CsRbNpCl6 in P-31c by r²SCAN+rVV10 -> magnetic moment 0.33 μB/atom
Ra3RhO6 in C2/m by r2SCAN -> magnetic moment 0.00 μB/atom
Sc4Co7Ge6 in Im-3m by r2SCAN -> magnetic moment 0.00 μB/atom
Ba7Ca2Mn3V2O20 in R-3m by r²SCAN+U -> magnetic moment 0.00 μB/atom
Mo3RuB3 in Cmcm by r2SCAN -> magnetic moment 0.00 μB/atom
Ni2Pt in C2/m by r2SCAN -> magnetic moment 0.66 μB/atom
ordered MnCoIrGa0.5Al0.5 in P-4m2 by r2SCAN -> magnetic moment 0.00 μB/atom
Y2Sc2CBi2 in I4/mmm by r2SCAN -> magnetic moment 0.21 μB/atom